DFT results

| Compound | Symmetry | Case | Theory | Surface energy [J/m2] |
|---|---|---|---|---|
| rhombohedral Bi3SbTe6(10-17) slab | R3m | - | r2SCAN+rVV10 | 0.44 |
| orthorhombic NaCaTa2O6(010) slab | Cmmm | - | DFT-r2SCAN | 1.23 |
| orthorhombic Sr2Rh2Zn(011) slab | Immm | - | DFT-r2SCAN | 0.88 |
| trigonal Hf6CN2(2-1-12) slab | P-31m | - | DFT-r2SCAN | 2.10 |
| Cu2SnSe2S | Cc | (13-1) surface | DFT-r2SCAN | 0.35 |
| tetragonal ScPt6Sb(111) slab | P4/mmm | - | r2SCAN+rVV10 | 1.83 |
| cubic Pd5Se8(311) slab | F-43m | - | r2SCAN+rVV10 | 0.64 |
| ThHf2N4 | Pnma | (201) surface | DFT-r2SCAN | 1.73 |